First-principles data

We ran r2SCAN+rVV10 on layered hexagonal GaN co-doped with 12.5 cat% Zn and 12.5 cat% Zr, held flat (stress-free, one quasi-random Ga36Zn6Zr6N48 cell) (remark: not checked against measurements) and found that its lattice constant a is 3.368 Å and its lattice constant c is 4.723 Å.